Li3TiV2O6 [P-1] was studied in r2SCAN+U, where its average Bader charge of Li equals 0.90 e, its average Bader charge of Ti equals 2.29 e, its average Bader charge of V equals 1.70 e and its average Bader charge of O equals -1.40 e.
IrK2Rb2O4 [C2/m] was studied in r2SCAN, where its calculated minimum direct band gap equals 1.09 eV and its calculated SOC-corrected band gap equals 0.94 eV.
Within HSE06, C18H32CuN2O8P2 [P-1] is found to have a max abs(m) in Cu atomic spheres of 0.77 μ_B.
Within r2SCAN, ZrSc2MnS6 [R3] is found to have an enthalpy of formation of -1.81 eV per atom.
Within HSE06, MgTaIrZn [F-43m] is found to have a calculated bandgap of 0.32 eV.
Within r2SCAN, Cr2W3V [P4/mmm] is found to have a V/N of 13.9 Å3/atom.
Ga3ZnTi2 [Cmmm] was studied in r2SCAN, where its elastic shear modulus equals 79.2 GPa, its Young modulus equals 195 GPa, its Poisson's coefficient ν equals 0.23, its mass density equals 6.76 g/cm3, its bulk modulus of elasticity equals 119 GPa and its A^U equals 0.16.
Within r2SCAN, Cu5Sb [Cmmm] is found to have a spectral width of the hyperbolic regime of 0.00 eV and an average imaginary part of the interband relative permittivity (800–2500 nm) of 22.